compound & space group & system & lab value & functional & remark & result \\
\hline
Fe$_{2}$Co$_{3}$Cu$_{3}$ & P-4m2 & -1% uniaxial strain along [110] & - & GGA-PBEsol & - & mean transverse strain ε$_{trans}$ 0.297 % \\
Rh$_{2}$PbAs & Pmc2$_{1}$ & - & - & HSE & - & atomic volume 17.8 Å^3/atom \\
Ti$_{2}$Cr$_{2}$CN$_{3}$ & Cmm2 & +1% uniaxial strain along [001] & - & HSE & - & calculated band gap E$_{g}$ 0.00 eV \\
FeIr7 & Fm-3m & - & - & MACE-MPA-0 (machine-learned potential) & not the ground state & lowest Γ-point phonon frequency excluding acoustic modes (imaginary reported as negative) 88.56 cm-1 \\
Sc$_{5}$Co$_{4}$In & P4/mmm & - & - & HSE & - & density of states within about 0.2 eV of the Fermi energy 0.278 states/eV per atom; spin polarization P close to the Fermi level 10.01 %; highest spin moment of any atom 1.659 Bohr magnetons \\
SnV$_{2}$S$_{6}$ & C2/m & spins ferromagnetic & - & HSE06+D3(BJ) & - & calculated band gap E$_{g}$ 0.00 eV \\
CoNi$_{5}$ & Cmmm & - & - & GGA-PBEsol & - & atomic volume 10.4 Å^3/atom \\
VRu$_{3}$ & Pm-3m & - & - & PBEsol+SOC & - & density of states within about 0.2 eV of the Fermi energy 1.159 states/eV per atom \\
MgZn$_{5}$S$_{4}$Se$_{2}$ & P3m1 & at 1 GPa & - & BLYP & - & calculated minimum vertical band gap 1.634 eV \\
LiCuHgSnTe$_{4}$ & I-4 & - & - & SevenNet-0 (machine-learned potential) & - & enthalpy of formation -0.35 eV/atom \\
HfPdP & P-62m & - & - & PET-OMat-S (machine-learned potential) & - & enthalpy of formation -0.99 eV/atom \\
La$_{2}$S$_{2}$HF & P-6m2 & - & - & r²SCAN & - & c$_{13}$ 46.69 GPa; c$_{33}$ 122.6 GPa; c$_{44}$ 50.12 GPa; ν$_{H}$ 0.260; longitudinal acoustic velocity (polycrystalline average) 5.418 km/s; polycrystalline transverse sound velocity 3.087 km/s \\
Pb3CdSe2Te2 & R-3m & - & - & DFT-LDA & - & calculated band gap E$_{g}$ 0.58 eV \\
La$_{4}$Ru$_{4}$AlGa & C2 & +1.2% biaxial strain in the (100) plane & - & HSE & - & atomic volume 22.2 Å^3/atom \\
MnNi$_{7}$ & Fm-3m & - & - & HSEsol & - & calculated band gap E$_{g}$ 0.00 eV \\
HfTiFe3P2 & R3m & - & - & r²SCAN & - & calculated band gap E$_{g}$ 0.97 eV \\
CsGaCl$_{3}$ & Pm-3m & started as P1 & - & DFT-LDA & - & enthalpy of formation -1.59 eV/atom \\
YLuCd2P2O2 & P2/m & - & - & GGA-PBEsol & - & atomic volume 17.6 Å^3/atom \\
Cr2Mn3Al & P4/mmm & +1.5% biaxial strain in the (100) plane & - & TM & - & atomic volume 11.4 Å^3/atom \\
In$_{5}$GaP$_{3}$Sb$_{3}$ & Pmm2 & - & - & LAK & doubtful & optical constant k at λ = 589 nm 0.539 \\
Na$_{2}$Bi$_{2}$O$_{2}$SSe & Cmm2 & Cmm2 order & - & SevenNet-0 (machine-learned potential) & - & atomic volume 19.6 Å^3/atom \\
ZrPdGa & P63/mmc & - & - & HSE & - & calculated band gap E$_{g}$ 0.00 eV \\
Zn$_{5}$S$_{3}$Se$_{2}$ & R3m & -1.5% uniaxial strain along [0001] & - & vdW-DF2 & - & electron effective mass 0.12 mₑ \\
pyrite-type cobalt phosphosulfide & - & - & CoPS (pyrite-type derivative, tetragonal): band gap 0.4 eV (298 K) & r²SCAN & - & calculated band gap E$_{g}$ 1.37 eV \\